| compound | theory | remark | distance to the nearest Ru atom (at its lowest site) [Å] | height above the clean surface's outermost atom (at its lowest site) [Å] | Bader charge (at its lowest site) [e] | magnitude of its Hirshfeld spin moment (at its lowest site) [μB] |
|---|---|---|---|---|---|---|
| single adatom of Co on Ru(0001) with one quarter of its top-layer sites taken by Al | GGA-PBEsol | the added element's arrangement is assumed | 2.32 | 1.48 | 0.09 | 1.70 |